Calculated properties

Formula, Space group, Functional, E_f [eV atom⁻¹]
tetragonal intermetallic Cd3Pt4Al, I4/mmm, BEEF-vdW, -0.46